DFT results

La<sub>6</sub>N<sub>3</sub>S<sub>4</sub>Cl (Pnma, orthorhombic) was studied in r2SCAN meta-GGA, where its number of 3p electrons per sulfur atom in filled states equals 4.7, its occupied S 3p band centre relative to the VBM equals -1.85 eV, its number of 3p electrons per chlorine atom in filled states equals 5.3 and its occupied Cl 3p band centre relative to the VBM equals -4.95 eV.
Within r2SCAN meta-GGA, Pt<sub>4</sub>TiSr<sub>2</sub>Ge<sub>3</sub> (P-4m2, tetragonal) is found to have a number of 3d electrons per titanium atom in filled states of 2.8, an occupied Ti 3d band center relative to the Fermi level of -2.01 eV, a number of 5d electrons per platinum atom in filled states of 9.1, an occupied Pt 5d band center relative to the Fermi level of -3.79 eV, a number of 4s electrons per germanium atom in filled states of 1.5 and an occupied Ge 4s band center relative to the Fermi level of -9.14 eV.
Within HSE06 hybrid DFT, Mn<sub>2</sub>NiO<sub>6</sub> (C2/m, monoclinic) is found to have a calculated band-gap energy of 2.69 eV.
Within r2SCAN meta-GGA, RuNb<sub>3</sub>Ta<sub>2</sub> (Cmmm, orthorhombic) is found to have a CIE L* of 83, an a* (CIELAB colour) of 0.00, a color parameter b* of 3 and a C* (CIELAB color) of 3.